Crystal & Symmetry & System & Theory & Result \\
\hline
Bi$_{2}$Hg$_{3}$S$_{2}$Cl$_{8}$ & C2/m & at 300 K & r²SCAN+rVV10 & κ$_{ph}$ ∥ a 0.93 W/m-K; lattice thermal conductivity along the b axis 0.84 W/m-K; lattice thermal conductivity along the c axis 0.70 W/m-K \\
Sr$_{4}$FePtO$_{8}$ & Cmmm & at 300 K & r²SCAN+U & lattice thermal conductivity κ$_{L}$ 3.0 W/m-K; lattice thermal conductivity κ$_{l}$ in the absence of isotopic disorder 3.0 W/m-K; κ$_{L}$ at 100 nm grain size 2.3 W/m-K; lattice component of thermal diffusivity 1.2 mm²/s; C$_{V}$ 2.56 MJ/(m³ K); mode-heat-capacity-weighted average anharmonic linewidth as a percentage of frequency 4.9 \\
BaSr$_{2}$CaSe$_{4}$ & P2/m & at 300 K & r²SCAN+rVV10 & κ$_{ph}$ ∥ a 4.7 W/m-K; lattice thermal conductivity along the b axis 5.3 W/m-K; lattice thermal conductivity along the c axis 4.7 W/m-K \\
MgGa2Te2Se2 & P1 & at 600 K & r²SCAN+rVV10 & lattice thermal conductivity κ$_{L}$ 2.5 W/m-K; lattice thermal conductivity κ$_{l}$ in the absence of isotopic disorder 2.5 W/m-K; κ$_{L}$ at 100 nm grain size 1.6 W/m-K; lattice component of thermal diffusivity 1.7 mm²/s; C$_{V}$ 1.43 MJ/(m³ K); mode-heat-capacity-weighted average anharmonic linewidth as a percentage of frequency 2.2 \\
MgNiCo$_{3}$O$_{8}$ & R-3m & at 300 K & r²SCAN+U & κ$_{ph}$ ∥ a 26 W/m-K; lattice thermal conductivity along the b axis 26 W/m-K; lattice thermal conductivity along the c axis 10 W/m-K \\
GaCr(BO$_{3}$)$_{2}$ & R-3 & at 300 K & r²SCAN+U & lattice thermal conductivity κ$_{L}$ 24 W/m-K; lattice thermal conductivity κ$_{l}$ in the absence of isotopic disorder 24 W/m-K; κ$_{L}$ at 100 nm grain size 13 W/m-K; lattice component of thermal diffusivity 8.3 mm²/s; C$_{V}$ 2.87 MJ/(m³ K); mode-heat-capacity-weighted average anharmonic linewidth as a percentage of frequency 0.79 \\
ZnTiNb$_{2}$O$_{8}$ & P2 & at 300 K & r2SCAN meta-GGA & κ$_{ph}$ ∥ a 3.4 W/m-K; lattice thermal conductivity along the b axis 1.9 W/m-K; lattice thermal conductivity along the c axis 4.5 W/m-K \\
BSF & P2$_{1}$/m & at 300 K & r²SCAN+rVV10 & κ$_{ph}$ ∥ a 0.70 W/m-K; lattice thermal conductivity along the b axis 18 W/m-K; lattice thermal conductivity along the c axis 1.4 W/m-K \\